Computed values

[WC] Fe-Co-Pd compound Fe2CoPd (space group I4/mmm): total magnetic moment per atom = 1.80 μB per atom
[rev-vdW-DF2] manganese aluminum chloride (MnAlCl6) (space group C2/m): total magnetic moment per atom = 0.50 μB per atom
[SCAN+rVV10] Nb-Co compound Nb2Co (space group P-3m1): total magnetic moment per atom = 0.49 μB per atom
[DFT (PBEsol)] Fe-Ru-Pd compound Fe5RuPd4 (space group Cmmm), (100) plane strained biaxially by -3%, remaining dimensions unchanged: total magnetic moment per atom = 1.38 μB per atom
[DFT (r2SCAN)] Hf2Ir2Co2InGa (space group I-4): total magnetic moment per atom = 0.26 μB per atom
[DFT (PBEsol)] U-Pd-Al compound UPd2Al3 (space group P6/mmm) (remark: not the ground state): total magnetic moment per atom = 0.35 μB per atom
[DFT (PBEsol)] Ru-Co-Ag compound Ru2Co2Ag (space group I4mm) (remark: doubtful): total magnetic moment per atom = 0.22 μB per atom
[HSE06+D3(BJ)] vanadium tin niobium sulfide (VSnNbS6) (space group Cm): total magnetic moment per atom = 0.22 μB per atom
[PBEsol+SOC] iron hydride (FeH3) (space group Pm-3m): total magnetic moment per atom = 0.15 μB per atom
[hybrid DFT (HSE06)] Fe-Co-Pd-Ni compound FeCo3Pd4Ni6 (space group Pm) (remark: doubtful: the cell isn't fully relaxed): total magnetic moment per atom = 1.17 μB per atom
[MS2] CuHfO3 (space group R-3): total magnetic moment per atom = 0.20 μB per atom
[DFT (PBEsol)] RbV2S2O (space group P4/mmm), on the lattice of CsV2S2O: total magnetic moment per atom = 0.00 μB per atom
[hybrid DFT (HSE06)] rubidium nickel oxide (Rb3NiO2) (space group P4_2/mnm), ferromagnetic (001) sheets with alternating magnetization: total magnetic moment per atom = 0.00 μB per atom
[DFT (r2SCAN)] strontium iron iridium germanide (Sr2FeIr4Ge3) (space group P-4m2), -0.75% axial strain in the [110] direction: total magnetic moment per atom = 0.37 μB per atom
[DFT (r2SCAN)] Co-Pt compound Co7Pt (space group P-6m2): total magnetic moment per atom = 1.63 μB per atom
[HSE06+D3(BJ)] iron cobalt selenide (FeCoSe) (space group P-3m1): total magnetic moment per atom = 1.67 μB per atom